Task: estimate the DFT-HSE06 result for a substitutional Sc impurity at the Hf site (ScHf) in HfCoSi (space group Pnma, no. 62) (1-in-8 replacement).
Answer: density of states within about 0.4 eV of the Fermi energy 0.478 states/eV per atom

Task: estimate the r2SCAN+D3(BJ) result for a neutral vacancy on the Ag sublattice (VAg) (site 2 of 2) in Ag₂GaSnSe₄ (space group I4̄, no. 82) (40 atoms/cell).
Answer: density of states within about 0.4 eV of the Fermi energy 0.147 states/eV per atom

Task: estimate the DFT-PBEsol result for a neutral Rh antisite on the Hf site (RhHf) in HfRuRhIn (space group F4̄3m, no. 216) (32 atoms/cell) (remark: doubtful: the average over energy may be far from the value at the Fermi level itself, and can even change the other way).
Answer: density of states within about 0.4 eV of the Fermi energy 0.347 states/eV per atom

Task: estimate the DFT-PBEsol result for a neutral vacancy on the Al sublattice (VAl) (site 6 of 9) in PtNiAl₃ (space group P3m1, no. 156) (45 atoms/cell).
Answer: density of states within about 0.4 eV of the Fermi energy 0.287 states/eV per atom

Task: estimate the WC result for W3MoGeSi7 (space group Imm2).
Answer: density of states within about 0.4 eV of the Fermi energy 0.138 states/eV per atom

Q: What does DFT-HSE06 give for NiAg₈ (space group I4/mmm, no. 139)?
A: The density of states within about 0.4 eV of the Fermi energy is 0.227 states/eV per atom.

Task: estimate the DFT-HSE06 result for a substitutional Al impurity at the Zn site (AlZn) in Ba₃Au₂Zn₂P₄ (space group P3̄m1, no. 164) (1-in-8 replacement).
Answer: density of states within about 0.4 eV of the Fermi energy 0.173 states/eV per atom

Task: estimate the SCAN+rVV10 result for C substituting for O (site 1 of 3) in Sr2Cu3O5 (space group Cmmm) (5% C).
Answer: density of states within about 0.4 eV of the Fermi energy 0.317 states/eV per atom

Q: What does vdW-DF-cx give for a neutral Si vacancy in CaPdAlSi2 (space group I-4m2) (45-atom cell)?
A: The density of states within about 0.4 eV of the Fermi energy is 0.257 states/eV per atom.

Task: estimate the DFT-PBEsol result for V6Mo5In (space group Immm).
Answer: density of states within about 0.4 eV of the Fermi energy 0.802 states/eV per atom, arithmetic mean of the Voigt and Reuss shear moduli 73.03 GPa, polycrystalline Young's modulus (Hill) 197.3 GPa, maximum zone-centre vibrational frequency of the computational cell 307.4 cm⁻¹, Hill-averaged Poisson ratio 0.351 and polycrystalline longitudinal sound velocity 6.062 km/s

Q: What does DFT-PBEsol give for ditantalum nitride (Ta₂N) (space group P3̄1m, no. 162)?
A: The density of states within about 0.4 eV of the Fermi energy is 0.364 states/eV per atom.

Task: estimate the PBEsol+SOC result for a substitutional Hf impurity at the Cu site (HfCu) in CsCl-type PdCu (dopant: Hf, 25%) (remark: doubtful: the average over energy may be far from the value at the Fermi level itself, and can even change the other way).
Answer: density of states within about 0.4 eV of the Fermi energy 0.390 states/eV per atom

Task: estimate the DFT-HSE06 result for Sc₂Pd₂Ag (space group P4/mbm, no. 127).
Answer: density of states within about 0.4 eV of the Fermi energy 0.576 states/eV per atom

Task: estimate the DFT-r2SCAN result for a neutral Hf antisite on the Ga site (HfGa) (next to 4 Ga, 2 Hf and 6 Ti) in HfTi₅Ga₆ (space group Immm, no. 71) (36 atoms/cell).
Answer: density of states within about 0.4 eV of the Fermi energy 0.710 states/eV per atom

Task: estimate the DFT-HSE06 result for a neutral vacancy on the Au sublattice (VAu) (next to 3 Ca, 1 Ga and 5 Mg) in Ca₂Mg₃Au₂Ga (space group Cm, no. 8) (48 atoms/cell).
Answer: density of states within about 0.4 eV of the Fermi energy 0.411 states/eV per atom

Task: estimate the HISS result for Se substituting for S in 2H-NbS2 (space group P63/mmc) (1 in 16) (remark: doubtful: the cells may differ in a second way, such as a distortion that only some of them made, so their differences needn't come from the stated change).
Answer: density of states within about 0.4 eV of the Fermi energy 0.413 states/eV per atom

Q: What does DFT-r2SCAN give for Mn3CuAl4 (space group P4/mmm)?
A: The density of states within about 0.4 eV of the Fermi energy is 0.427 states/eV per atom, the degree of spin polarisation around EF is -22.23 % and the highest spin magnetic moment among all atomic sites is 2.988 Bohr magnetons.

Task: estimate the DFT-PBEsol result for V₁₁Ir (space group C2/m, no. 12) (remark: doubtful: it relaxed to a cell whose proportions differ from the given one's by over 8%).
Answer: density of states within about 0.4 eV of the Fermi energy 1.233 states/eV per atom

Q: What does HISS give for a substitutional Pd impurity at the Pt site (PdPt) (next to 10 Pt and 2 Sc) in ScPt₇ (space group Fm3̄m, no. 225) (1-in-28 replacement)?
A: The density of states within about 0.4 eV of the Fermi energy is 0.673 states/eV per atom.

Task: estimate the DFT-HSE06 result for the neutral Ga self-interstitial (Gaᵢ) in Hf₁₀Ga₆C (space group P3̄1m, no. 162) (34 atoms/cell).
Answer: density of states within about 0.4 eV of the Fermi energy 0.508 states/eV per atom

Task: estimate the r2SCAN+rVV10 result for ordered Ta₀.₅Nb₀.₅WCo₃Ni₃ (space group Imm2, no. 44).
Answer: density of states within about 0.4 eV of the Fermi energy 0.681 states/eV per atom

Q: What does rMS-RPBEl give for Co₃Cu₄ (space group R3̄m, no. 166)?
A: The density of states within about 0.4 eV of the Fermi energy is 0.582 states/eV per atom, the degree of spin polarisation around EF is -47.67 % and the highest spin magnetic moment among all atomic sites is 1.812 Bohr magnetons.

Q: What does DFT-PBEsol give for Ti5CuSb2 (space group C2/c)?
A: The density of states within about 0.4 eV of the Fermi energy is 1.172 states/eV per atom.

Task: estimate the DFT-r2SCAN result for Hf₆Rh₈NiPt (space group I4/mmm, no. 139).
Answer: density of states within about 0.4 eV of the Fermi energy 0.480 states/eV per atom and formation energy referenced to the P4/mmm phases of Hf₃Rh₄Ni and Hf₃Rh₄Pt -13.27 meV atom⁻¹